First-principles data

## In3Al2P2As3 (space group Imm2), neutral arsenic antisite on the aluminum site (AsAl) (next to 4 As), 30-atom cell, from the pure elements
GGA-PBEsol results
formation energy E_f: 2.15 eV

## Ti4C2SbP (space group P-6m2), neutral phosphorus vacancy defect (VP), 32-atom cell
r²SCAN results
average outward relaxation of the first-neighbor shell around the defect: 0.034 Å
largest atomic shift in the host crystal: 0.039 Å